Computed values

Calculations on a neutral magnesium vacancy defect in MgAl2Se4 (I-4, No. 82) (35-atom supercell, elemental reference states) with DFT-PBEsol yield an E_form of 4.65 eV.

Calculations on a (1 0 0)-oriented LaPtAuSi2 surface (P4/nmm, No. 129) (10.8 Å slab) with DFT-r2SCAN yield a near-Fermi-level density of states (DOS, window half-width ≈ 0.2 eV) of 0.465 states/eV per atom.